Computed values

The (12-32) surface plane of α-germanium monotelluride [R3m] was studied in r²SCAN+rVV10, where its surface energy per unit area equals 0.5 J m⁻².

The (01-1) surface plane of MnFe4Ga [P-1] was studied in r2SCAN, where its surface energy per unit area equals 1.9 J m⁻².

Within r2SCAN, the (112) surface plane of Sr4Ga2HfWO12 [P4/m] is found to have a surface energy per unit area of 1.5 J m⁻².

Within r2SCAN, the (10-11) surface plane of Sc2AsP [P63/mmc] is found to have a surface energy per unit area of 1.4 J m⁻².

Within r2SCAN, the (310) surface of InAl2P3 [Cmc21] is found to have a surface energy per unit area of 0.8 J m⁻².

Within r²SCAN+U, the (10-10) surface plane of CoAuO2 [P63/mmc] (spin-paired calculation) is found to have a surface energy per unit area of 1.3 J m⁻².

The (120) surface of BeSiAs2 [Pna21] was studied in r2SCAN, where its surface energy per unit area equals 0.9 J m⁻².

Within PBEsol, the (0001) surface plane of VRe3C2 [P63/mmc] is found to have a surface energy per unit area of 3.6 J m⁻².

Within PBEsol, the (212) surface plane of Li13Zn11N12 [P1] is found to have a surface energy per unit area of 0.9 J m⁻².

The (111) surface of Th3Pd3Sb4 [I-43d] was studied in r2SCAN (remark: may be polar), where its surface energy per unit area equals 1.4 J m⁻².

The (001) surface plane of Er3WN3 [P4/nmm] was studied in r2SCAN, where its surface energy per unit area equals 1.3 J m⁻².

The (001) surface of TmRh2Ge2 [I4/mmm] was studied in r2SCAN, where its surface energy per unit area equals 1.2 J m⁻².

Within r²SCAN+U+rVV10, the (10-10) surface plane of cupric nitrate (Cu(NO3)2) [R-3] (remark: may be polar) is found to have a surface energy per unit area of 0.4 J m⁻².

Within r2SCAN, the (0001) surface of CsSc2PaS4 [P63/mmc] is found to have a surface energy per unit area of 0.4 J m⁻².

Within r2SCAN, the (101) surface plane of Zr36Ni11BiN12 [Pmm2] (spin-paired calculation) is found to have a surface energy per unit area of 1.7 J m⁻².

The (110) surface plane of KMnSe2 [I-4m2] was studied in r2SCAN, where its surface energy per unit area equals 0.3 J m⁻².

The (110) surface plane of beryllium telluride (BeTe) [F-43m] was studied in r²SCAN+rVV10, where its surface energy per unit area equals 0.6 J m⁻².

The (100) surface plane of Li3IrH6 [Im-3m] was studied in r2SCAN, where its surface energy per unit area equals 0.2 J m⁻².

The (100) surface plane of fluorite-type AuIn2 was studied in r2SCAN, where its surface energy per unit area equals 0.8 J m⁻².

Within r²SCAN+rVV10, the (001) surface plane of AgCuZnSiS4 [I-4] is found to have a surface energy per unit area of 0.6 J m⁻².

Within r²SCAN+rVV10, the (013) surface plane of NiPd7In2Al2 [Pm] (spin-paired calculation) is found to have a surface energy per unit area of 1.7 J m⁻².

Within r2SCAN, the (0001) surface plane of Hf3Hg2N2 [R-3m] is found to have a surface energy per unit area of 0.8 J m⁻².

The (101) surface plane of actinium(III) oxide (Ac2O3) [P21/m] was studied in r²SCAN+rVV10, where its surface energy per unit area equals 0.8 J m⁻².

Within r²SCAN+rVV10, the (001) surface of Rb16K15InO8Cl16 [Cm] is found to have a surface energy per unit area of 0.3 J m⁻².